Calculated properties

A C atom (bonded to 3 F and C; C-F 1.32 to 1.41 Å, C-C 1.50 Å) of intact adsorbed hexafluoroacetylacetone (enol) on clean β-Ga$_2$O$_3$(010) surface (surface coverage 0.73 nm⁻²) was studied in HSE06 ΔSCF on r2SCAN+rVV10 geometries (remark: its lab check passed, but had no case like this; the surface is metastable, as it has a lower form; at best metastable, as a reacted form is lower; a bond of the surface opens; less sure, as electrons probably drifted into a level that the hole pulls down), where its C 1s BE (vs. E$_{vac}$ of the adsorbate-free surface, one-point calibration to experiment) equals 298.94 eV. A C atom (in C5H9N2, which has no bond to the surface; bonded to H, C and N; one of 2 alike) of reacted 1,3-dimethylimidazol-2-ylidene (turned into C5H9N2 (with H from the slab, with no bond to the surface)) on hydroxyl-covered anatase TiO$_2$(001) with a terminal OH density of 4.7 × 10¹⁴ cm⁻² (surface coverage 0.78 nm⁻²) was studied in r2SCAN ΔSCF on r2SCAN+rVV10 geometries (remark: the real surface's full reconstruction is left out; other products may be lower), where its C 1s BE (vs. E$_{vac}$ of the adsorbate-free surface, one-point calibration to experiment) equals 292.42 eV. Within PBEsol ΔSCF on r2SCAN+rVV10 geometries, a C atom (bonded to N and 2 C; one of 2 alike) of intact adsorbed benzotriazole on clean (100) surface of germanium with p(2×2) ordering of buckled dimers (surface coverage 0.78 nm⁻²) (remark: its lab check passed, but had no case like this; less sure, as electrons probably drifted into a level that the hole pulls down) is found to have a C 1s BE (vs. E$_{vac}$ of the adsorbate-free surface, one-point calibration to experiment) of 291.31 eV. A C atom (bonded to 3 H and N) of intact adsorbed HNEtMe on O-precovered Ru(0001) (0.25 ML, hcp sites, 2×2) (surface coverage 0.99 nm⁻²) was studied in r2SCAN ΔSCF on r2SCAN+rVV10 geometries (remark: its lab check passed, but had no case like this), where its C 1s binding energy (referenced to the Fermi level, calibrated to one measured line) equals 285.42 eV. A C atom (in C10H16, which has no bond to the surface; bonded to 3 C; one of 4 alike) of reacted Sr(C5Me5)2 (split into C10H15Sr (on O) and C10H16 (with H from the slab, with no bond to the surface)) on α-cristobalite SiO2(101) with 4.9 single silanols per nm² (coverage 0.61 per nm²) was studied in r2SCAN ΔSCF on r2SCAN+rVV10 geometries (remark: its lab check passed, but had no case like this; other products may be lower), where its C 1s BE (vs. E$_{vac}$ of the adsorbate-free surface, one-point calibration to experiment) equals 289.55 eV. A C atom (bonded to 2 O, and to O and Zr of the surface) of intact adsorbed CO2 on hydroxylated m-ZrO$_2$(-111) slab with 4.5 bridge-bonded OH per nm² of surface (surface coverage 0.75 nm⁻²) was studied in HSE06 ΔSCF on r2SCAN+rVV10 geometries (remark: its lab check passed, but had no case like this; a bond of the surface opens; less sure, as electrons probably drifted into a level that the hole pulls down), where its C 1s BE (vs. E$_{vac}$ of the adsorbate-free surface, one-point calibration to experiment) equals 294.71 eV. A C atom (in C12H29N3Ta; bonded to 3 H and C; one of 7 alike) of the adsorbed product of the step O-H* + Ta(NtBu)(NEt2)3 → O-Ta(NtBu)(NEt2)2* + HNEt2 on hydroxylated monoclinic HfO$_2$ (-111) facet with 2.3 terminal OH and 2.3 μ-OH groups per nm² (surface coverage 0.76 nm⁻²) was studied in PBEsol ΔSCF on r2SCAN+rVV10 geometries (remark: its lab check passed, but had no case like this; the product may have lower forms), where its C 1s BE (vs. E$_{vac}$ of the adsorbate-free surface, one-point calibration to experiment) equals 289.90 eV. Within r2SCAN ΔSCF on r2SCAN+rVV10 geometries, a C atom (in a molecule with no bond to the surface; bonded to N and 3 C; one of 2 alike) of intact adsorbed SiH2(NHtBu)2 on β-Si$_3$N$_4$(0001) surface with 6.0 NH$_2$ and 6.0 NH groups per nm² (surface coverage 0.67 nm⁻²) (remark: its lab check passed, but had no case like this) is found to have a C 1s BE (vs. E$_{vac}$ of the adsorbate-free surface, one-point calibration to experiment) of 290.32 eV. Within HSE06 ΔSCF on r2SCAN+rVV10 geometries, a C atom (bonded to 3 C; 3.8 Å above the adsorbate-free surface's top heavy atom) of intact adsorbed Mg(EtCp)2 on hydroxylated α-Al$_2$O$_3$(0001) surface with 15.3 bridging OH groups per nm² (surface coverage 0.73 nm⁻²) (remark: its lab check passed, but had no case like this; partly dissociated, with a bond stretched by over 18%) is found to have a C 1s BE (vs. E$_{vac}$ of the adsorbate-free surface, one-point calibration to experiment) of 286.72 eV. Within PBEsol ΔSCF on r2SCAN+rVV10 geometries, a C atom (in C5O5W; bonded to O and W, and to Pt of the surface; one of 3 alike) of the adsorbed product of the step W(CO)6 → W(CO)5* + CO* on Pt(111) (clean surface) (surface coverage 0.94 nm⁻²) (remark: its lab check passed, but had no case like this; the program warned about the relaxation's electronic state; the product may have lower forms) is found to have a C 1s binding energy (referenced to the Fermi level, calibrated to one measured line) of 285.53 eV. A C atom (bonded to H and 2 C; one of 2 alike) of intact adsorbed pyridine on clean 4H-SiC (11-20) (surface coverage 0.93 nm⁻²) was studied in r2SCAN ΔSCF on r2SCAN+rVV10 geometries, where its C 1s BE (vs. E$_{vac}$ of the adsorbate-free surface, one-point calibration to experiment) equals 289.18 eV, its C 1s relative binding energy (substrate line set to zero) equals 1.37 eV, its C 1s CLS in the initial-state approximation, relative to the substrate peak equals 0.49 eV and its screening component of the substrate-referenced carbon 1s binding-energy shift equals 0.88 eV. A C atom (bonded to 2 H, C and S) of intact adsorbed EtSH on bare hexagonal La$_2$O$_3$(0001) surface (surface coverage 0.83 nm⁻²) was studied in HSE06 ΔSCF on r2SCAN+rVV10 geometries (remark: its lab check passed, but had no case like this; at best metastable, as a reacted form is lower; a little less sure, as it converged slowly), where its C 1s BE (vs. E$_{vac}$ of the adsorbate-free surface, one-point calibration to experiment) equals 290.71 eV. A C atom (in C6H18N3Ti; bonded to 3 H and N; one of 6 alike) of the adsorbed product of the step Ti(NMe2)4 → Ti(NMe2)3* + NMe2* on (110) surface of tungsten with a 2×1 superstructure of oxygen in threefold hollows at half-monolayer coverage (surface coverage 0.88 nm⁻²) was studied in r2SCAN ΔSCF on r2SCAN+rVV10 geometries (remark: its lab check passed, but had no case like this; the product may have lower forms), where its C 1s binding energy (referenced to the Fermi level, calibrated to one measured line) equals 285.14 eV. Within RPBE ΔSCF on r2SCAN+rVV10 geometries, a C atom (bonded to H, 2 C and Mg; one of 4 alike) of intact adsorbed MgCp2 on bare cubic TaN(100), distorted (coverage 0.65 per nm²) (remark: its lab check passed, but had no case like this; the thin slab distorts; the surface is metastable, as it has a lower form; partly dissociated, with a bond stretched by over 18%; the slab is probably too thin, so it may be 0.4 eV off) is found to have a C 1s binding energy (referenced to the Fermi level, calibrated to one measured line) of 285.13 eV. A C atom (bonded to H and 2 C, and to Mo of the surface) of intact adsorbed HfCp(NMe2)3 on bare Mo(110) (coverage 0.89 per nm²) was studied in RPBE ΔSCF on r2SCAN+rVV10 geometries (remark: its lab check passed, but had no case like this; partly dissociated, with a bond stretched by over 18%), where its C 1s binding energy (referenced to the Fermi level, calibrated to one measured line) equals 284.17 eV. Within HSE06 ΔSCF on r2SCAN+rVV10 geometries, a C atom (in C2H2F3O2; bonded to 3 F and C) of reacted CF3COOH (turned into C2H2F3O2 (with H from the slab, on Si)) on H-terminated Si(111) (one H per top-layer Si atom) (surface coverage 0.87 nm⁻²) (remark: other products may be lower) is found to have a C 1s BE (vs. E$_{vac}$ of the adsorbate-free surface, one-point calibration to experiment) of 297.24 eV.